DD-PBE0 on HSE06 geometries predicts that an yttrium dopant on a zirconium site in ordered Hf0.5Zr0.5O2 (Pc) (polar orthorhombic phase, Hf and Zr in alternate (001) planes, charge 0, spin 1/2, about C1 symmetry, nucleus: Hf with 7 O at 2.05 to 2.21 Å, 2.16 Å from the atom with the most spin) (remark: a lower, rearranged state exists) has a net spin within the atom's Voronoi cell of -0.017 electrons.

hybrid DFT (HSE06) gives a sulfur-vacancy complex in germanium (at the measured lattice, charge -1, spin 1/2, about Cs symmetry, nucleus: Ge with 4 Ge at 2.45 to 2.51 Å, 4.44 Å from the atom with the most spin, mean of 2 alike) (remark: probably depends on the cell's size; sensitive to the k-mesh) a net spin within the atom's Voronoi cell of 0.014 electrons, a s-projected spin magnetization within the atom's PAW sphere of 0.002 electrons and a PAW-sphere p spin population of the atom of 0.007 electrons.

hybrid DFT (HSE06) predicts that a silver dopant on a gallium site in gallium arsenide (charge -1, spin 1/2, about C1 symmetry, nucleus: As with 4 Ga at 2.45 to 2.47 Å, 3.95 Å from the atom with the most spin) (remark: sensitive to the k-mesh) has a net spin within the atom's Voronoi cell of 0.038 electrons, a s-projected spin magnetization within the atom's PAW sphere of 0.001 electrons and a PAW-sphere p spin population of the atom of 0.022 electrons.

r²SCAN on HSE06 geometries gives a technetium dopant on a zirconium site in monoclinic zirconia (P21/c) (charge -3, spin 1, about C1 symmetry, nucleus: Tc with 4 O at 1.98 to 2.13 Å and 2 Zr at 2.71 to 2.75 Å, part of the defect and with the most spin) (remark: this charge is never the stable one; the ground state is unsure) a net spin within the atom's Voronoi cell of 1.813 electrons.

PBEsol on HSE06 geometries gives a pair made of a tin dopant on a hafnium site and an yttrium dopant on a hafnium site in monoclinic hafnium oxide (P21/c) (charge 0, spin 1/2, about C1 symmetry, nucleus: Hf with 7 O at 2.03 to 2.20 Å, 2.2 Å from the atom with the most spin) a net spin within the atom's Voronoi cell of -0.005 electrons.

hybrid DFT (HSE06) predicts that Cd on Si's site in zinc-blende SiGe (F-43m) (an ordered alloy, charge 0, spin 1, about C3v symmetry, nucleus: Ge with 3 Si at 2.36 to 2.38 Å and 1 Cd at 2.60 Å, with the most spin, mean of 3 alike) (remark: the ground state is unsure; probably depends on the cell's size) has a net spin within the atom's Voronoi cell of 0.236 electrons, a s-projected spin magnetization within the atom's PAW sphere of 0.010 electrons, a PAW-sphere p spin population of the atom of 0.131 electrons and a d contribution to the site's PAW-sphere spin magnetisation of 0.003 electrons.

hybrid DFT (HSE06) predicts that a manganese dopant on a hafnium site in hafnium silicate (I41/amd) (charge -2, spin 5/2, about D2d symmetry, nucleus: Si with 4 O at 1.60 to 1.64 Å, 3.61 Å from the atom with the most spin, mean of 4 alike) has a net spin within the atom's Voronoi cell of 0.004 electrons, a s-projected spin magnetization within the atom's PAW sphere of 0.001 electrons, a PAW-sphere p spin population of the atom of 0.002 electrons and a d contribution to the site's PAW-sphere spin magnetisation of 0.001 electrons.

DD-PBE0 on HSE06 geometries predicts that a palladium dopant on a silicon site in 4H-silicon carbide (P63mc) (4H polytype, charge -2, spin 1, on the hexagonal site of Si, about C3v symmetry, nucleus: Si with 4 C at 1.80 to 1.90 Å, 3.08 Å from the atom with the most spin, mean of 3 alike) (remark: the ground state is unsure) has a net spin within the atom's Voronoi cell of 0.010 electrons.

PBEsol on HSE06 geometries predicts that a pair made of a germanium dopant on a silicon site and a sulfur dopant on an oxygen site in α-quartz silica (P3221) (charge +1, spin 1/2, about C1 symmetry, nucleus: Si with 3 O at 1.58 to 1.59 Å and 1 S at 2.18 Å, 2.18 Å from the atom with the most spin) has a net spin within the atom's Voronoi cell of -0.001 electrons.

hybrid DFT (HSE06) gives a pair made of a silicon dopant on an indium site and an indium-site vacancy in indium phosphide (charge -1, spin 1/2, about C1 symmetry, nucleus: In with 4 P at 2.54 to 2.57 Å, 2.55 Å from the atom with the most spin) a net spin within the atom's Voronoi cell of 0.005 electrons, a s-projected spin magnetization within the atom's PAW sphere of -0.004 electrons, a PAW-sphere p spin population of the atom of -0.003 electrons and a d contribution to the site's PAW-sphere spin magnetisation of 0.009 electrons.

PBEsol on HSE06 geometries gives a pair made of a gallium substitutional and a tellurium substitutional in silicon (charge 0, spin 1/2, about C3v symmetry, nucleus: Si with 4 Si at 2.35 to 2.36 Å, 3.65 Å from the atom with the most spin, mean of 6 alike) (remark: the cell is far too small for this state; sensitive to the k-mesh) a net spin within the atom's Voronoi cell of 0.011 electrons.

PBEsol on HSE06 geometries gives a gold dopant on a gallium site in gallium phosphide (charge -1, spin 1/2, about Cs symmetry, nucleus: P with 4 Ga at 2.36 to 2.38 Å, 7.69 Å from the atom with the most spin, mean of 2 alike) a net spin within the atom's Voronoi cell of 0.025 electrons.

DD-PBE0 on HSE06 geometries predicts that a pair made of a silicon dopant on an yttrium site and a zirconium dopant on an yttrium site in C-type yttrium oxide (charge +1, spin 1/2, on the Y site with 6 O at a mean 2.28 Å and the Y site with 6 O at a mean 2.28 Å, about C1 symmetry, nucleus: Si with 4 O at 1.66 to 1.69 Å, part of the defect, 3.84 Å from the atom with the most spin) (remark: this charge is never the stable one) has a net spin within the atom's Voronoi cell of 0.005 electrons.

PBEsol on HSE06 geometries gives Li on Zn's site next to Mg on Zn's site in InGaZnO4 (P2/m) (Ga and Zn ordered in rows, charge 0, spin 1/2, about C1 symmetry, nucleus: Ga with 5 O at 1.87 to 2.11 Å, 1.91 Å from the atom with the most spin) a net spin within the atom's Voronoi cell of -0.007 electrons.

r²SCAN on HSE06 geometries predicts that a pair made of an aluminum substitutional and a nitrogen substitutional in cubic diamond (carbon) (charge +1, spin 1/2, about Cs symmetry, nucleus: C with 3 C at 1.49 to 1.51 Å and 1 Al at 1.79 Å, with the most spin, mean of 2 alike) (remark: probably depends on the cell's size) has a net spin within the atom's Voronoi cell of 0.125 electrons.

hybrid DFT (HSE06) predicts that a vanadium dopant on a silicon site in β-silicon nitride (P63/m) (charge -2, spin 3/2, about Cs symmetry, nucleus: Si with 4 N at 1.64 to 1.77 Å, 2.98 Å from the atom with the most spin) has a net spin within the atom's Voronoi cell of 0.006 electrons, a s-projected spin magnetization within the atom's PAW sphere of 0.002 electrons, a PAW-sphere p spin population of the atom of 0.002 electrons and a d contribution to the site's PAW-sphere spin magnetisation of 0.002 electrons.

hybrid DFT (HSE06) gives a pair made of a lithium dopant on an aluminum site and an yttrium dopant on an aluminum site in aluminum nitride (charge -1, spin 1/2, about Cs symmetry, nucleus: Y with 5 N at 2.15 to 2.70 Å, part of the defect, 2.16 Å from the atom with the most spin) a net spin within the atom's Voronoi cell of 0.021 electrons, a s-projected spin magnetization within the atom's PAW sphere of 0.001 electrons, a PAW-sphere p spin population of the atom of 0.024 electrons, a d contribution to the site's PAW-sphere spin magnetisation of 0.023 electrons and an atomic f spin population ρ_f (PAW sphere) of 0.006 electrons.

hybrid DFT (HSE06) predicts that an osmium dopant on a titanium site in rutile titanium dioxide (P42/mnm) (charge +2, spin 1, about C2h symmetry, nucleus: Ti with 6 O at 1.92 to 2.01 Å, 3.6 Å from the atom with the most spin, mean of 2 alike) has a net spin within the atom's Voronoi cell of 0.008 electrons, a s-projected spin magnetization within the atom's PAW sphere of 0.001 electrons, a PAW-sphere p spin population of the atom of 0.001 electrons and a d contribution to the site's PAW-sphere spin magnetisation of 0.007 electrons.

PBEsol on HSE06 geometries predicts that a pair made of an aluminum dopant on a lanthanum site and an oxygen-site vacancy in hexagonal lanthanum oxide (P-3m1) (charge +1, spin 1/2, on the O site with 6 La at a mean 2.73 Å, about Cs symmetry, nucleus: La with 7 O at 2.35 to 2.77 Å, 3.82 Å from the atom with the most spin, mean of 2 alike) has a net spin within the atom's Voronoi cell of 0.002 electrons.

PBEsol on HSE06 geometries predicts that a pair made of an iron dopant on a gallium site and a sulfur dopant on an oxygen site in β-gallium oxide (charge 0, spin 5/2, on the O site with 3 Ga at a mean 1.91 Å and the Ga site with 6 O at a mean 2.00 Å, about C1 symmetry, nucleus: Fe with 5 O at 1.94 to 2.15 Å and 1 S at 2.31 Å, part of the defect and with the most spin) has a net spin within the atom's Voronoi cell of 3.980 electrons.

PBEsol on HSE06 geometries gives a technetium dopant on an aluminum site in corundum (alumina) (charge +2, spin 1, about C1 symmetry, nucleus: Tc with 6 O at 1.85 to 1.99 Å, part of the defect and with the most spin) a net spin within the atom's Voronoi cell of 1.421 electrons.

r²SCAN on HSE06 geometries gives Fe on Ga's site next to O on N's site in wurtzite GaN (P63mc) (charge 0, spin 2, about Cs symmetry, nucleus: Fe with 3 N at 1.98 to 2.07 Å and 1 O at 2.20 Å, part of the defect and with the most spin) a net spin within the atom's Voronoi cell of 3.560 electrons.